First-principles data

Task: estimate the optPBE-vdW result for MoWSi2Ge2 (Cmmm) (remark: doubtful: it includes the strain energy of another functional's geometry).
Answer: energy of mixing ΔE_mix (reference states: MoSiGe and WSiGe, both in space group Cmmm) 0.812 meV atom⁻¹